When an O atom (neighbours In at 2.11 Å (which has 5 O), In at 2.15 Å (5 O), In at 2.18 Å (6 O), In at 2.35 Å (6 O)) in amorphous multicomponent oxide with In, Ga and Zn cations in a mole ratio of 10:1:1 (sample 4, generated by quenching, no defect introduced, smeared by 1 eV, energy axis anchored to the peak position measured for ZnO) is calculated with LAK with a full core hole on r2SCAN geometries (remark: such values missed their lab check; a learned potential made the glass), the leading-edge position of the O K-edge XAS at σ_abs = 0.25 Mb is 531.16 eV, the O K-edge XAS intensity-weighted average energy (IWAE, 528–548 eV) is 538.72 eV, the photon energy of the 1st of 2 absorption maxima at the oxygen K edge is 532.7 eV and the O K-edge absorption peak energy (2nd of 2 peaks) is 540.6 eV. When Re vacancy in Re2Al (I4/mmm) is calculated with RPBE + transition-state theory with an assumed prefactor (remark: the same calculation in r2SCAN missed its lab check on diffusion in compounds; the path's top is no true saddle, so the barrier is a little low), the log₁₀(D_d / cm² s⁻¹) of the defect itself at 300 °C, perpendicular to the c axis is -18.6. We ran r2SCAN+rVV10//rev-vdW-DF2 on the reaction SiCH3* + H* → CH4* + Si* on Si-terminated hexagonal MoSi2(10-11) (remark: the same calculation in rev-vdW-DF2 missed its lab check) and found that its E_act vs. separately adsorbed reactants is 2.31 eV. When interstitial H in amorphous In-Ga-Zn oxide (In:Ga:Zn = 2:1:2) (mean over sites) is calculated with DD-PBE0 (remark: a learned potential made the glass; not checked against measurements; some of its traps are shallow in r2SCAN, and may ionise in a larger cell), the trap depth E_c − E_t (+/−) is -0.45 eV and the (+1/-1) charge transition level below the conduction band minimum, after any downhill hop in each charge state is -0.46 eV. We ran DFT-r2SCAN on ML SnS (SnS structure) (uniaxial strain ε = +2% (armchair), other in-plane axis fixed, optimized from a polar initial guess) (remark: not checked against measurements) and found that its E_VBM − E_vac (top side) is -5.077 eV and its CB edge position vs. top vacuum level is -3.127 eV. We ran RPBE//r2SCAN+rVV10 on the removal of one surface atom as SiCl(g) on Si(100)-(2×1) with one OH and one H on each dimer, all OH on the same side of the dimer row, after replacing 3.4 OH per nm² by Cl (in-plane supercell area: 1.18 nm2) (remark: not checked against measurements; an upper bound) and found that its removal energy at the easiest site found, with any ligands taken from the surface is 5.23 eV. When the reaction HfCl4 → HfCl3* + Cl* at a full inhibitor layer of butanoic acid (bound by nPrCOOH → C4H7O2* + ½ H2; 6.3 per nm²) on bare Ru(0001) slab (A = 1.57 nm², P = 10 Pa) is calculated with transition-state theory on rev-vdW-DF2//r2SCAN+rVV10 (remark: not checked against measurements; from a constrained structure, not a true saddle; the final products' energy is unknown; the inhibitors move aside, over an unknown barrier; with estimated vibrations), the log10 of the site-normalised net rate (s⁻¹) at 150 °C, parallel reactions not considered is -34.5, the log10 of the site-normalised net rate (s⁻¹) at 250 °C, parallel reactions not considered is -28.0 and the log10 of the site-normalised net rate (s⁻¹) at 350 °C, parallel reactions not considered is -23.6. We ran binary-encounter-Bethe (BEB) theory on Hartree-Fock orbitals with an ωB97M-V threshold on gaseous InH2(OSiMe3) (name: dihydrido(trimethylsiloxo)indium) (remark: not checked against measurements) and found that its maximum of the total ionization cross section σ_ion(E) for electron collisions is 18.1 Å² and its electron energy at the peak of the ionisation cross section is 75 eV. When Zr on Os's site at the I2 stacking fault on (0001) in Os (P63/mmc) is calculated with DFT-r2SCAN (remark: not checked against measurements), the E_seg at the site nearest the fault plane, negative for binding is -0.715 eV. When an In atom (with a share of the trapped electrons; neighbours O at 2.03, 2.22, 2.24 and 2.27 Å; nearest metal Ga at 2.69 Å; 1.77 Å from the defect) at an O vacancy (charge 0; the missing O was bonded to 3 In and 1 Ga; nearest metals Ga at 1.4 Å, In at 1.8 Å, In at 2.3 Å, In at 2.9 Å and Ga at 3.7 Å) in amorphous multicomponent oxide with In, Ga and Zn cations in a mole ratio of 3:2:1 is calculated with HSE06 on r2SCAN geometries (remark: such values missed their lab check, which had only other elements; a learned potential made the glass; the structure isn't a minimum in HSE06; the sign means little, as η is near 1), the quadrupole coupling constant C_Q of ¹¹⁵In is 179 MHz and the asymmetry η_Q of the quadrupole coupling tensor is 0.89. We ran HSE06 ΔSCF on r2SCAN geometries on a Ga atom (with a share of the trapped electrons; neighbours O at 1.83, 1.88 and 1.89 Å; nearest metal In at 2.57 Å; 2.67 Å from the defect) at an O vacancy holding one H (charge -1; as H on metal; the missing O was bonded to 2 Ga and 1 Zn; nearest metals Zn at 1.9 Å, Ga at 2.0 Å, Ga at 2.7 Å, Ga at 3.2 Å and In at 3.4 Å) in amorphous multicomponent oxide with In, Ga and Zn cations in a mole ratio of 1:3:2 (remark: not checked against measurements; a learned potential made the glass; metals trap two of the electrons, and in HSE06 such forms are almost never as stable as charge +1; without the cell's charged background, about 0.2 eV higher per unit of positive charge) and found that its Ga 2p XPS binding energy shift vs. the mean over Ga atoms in the defect-free film is -0.80 eV. When the etch step HF(g) → F (on 1 Al) + H (on 1 O) (HF splitting its H-F bond, starting over Al and O) on adsorbate-free α-Al₂O₃(11̄02) (lateral cell size: 1.22 nm²) is calculated with RPBE//r2SCAN+rVV10 (remark: not checked against measurements), the energy of reaction (infinitely separated reactants to product) is -1.75 eV.